Simulation summary

BiMnO(PO4) (P21/c)
functional: r2SCAN+U and HSE06
highest polar longitudinal frequency: 1112 cm-1

zinc oxide (P3m1), electrons
functional: HSE06 + SOC
Seebeck coefficient at 300 K (doping 1e+18 per cm³): -315 μV/K
Seebeck coefficient at 300 K (doping 1e+19 per cm³): -137 μV/K
Seebeck coefficient at 300 K (doping 1e+20 per cm³): -39 μV/K

RuSbO4 (I41md)
functional: r2SCAN and HSE06
electronic permittivity: 5.93
ionic permittivity: 5.42
refractive index: 2.44
birefringence: 0.165
reflectance below the gap: 0.175
electronic polarisability: 10.0 Å³ per formula unit

Ba3Mn2PtO9 (R-3m)
functional: r2SCAN+U
remark: without LO-TO splitting
highest zone-center phonon frequency: 690 cm⁻¹